DFT results

t-phase Hf₀.₅Zr₀.₅O₂ (space group P42/nmc), film constrained in plane to the (101) net of the polar phase, biaxially strained by -3%, own lowest-energy orientation, alloy modeled by one Hf₁₆Zr₁₆O₆₄ SQS by r²SCAN+rVV10 → mean Born effective charge of Hf 5.30 e, mean Born effective charge of Zr 5.39 e, mean Born effective charge of O -2.67 e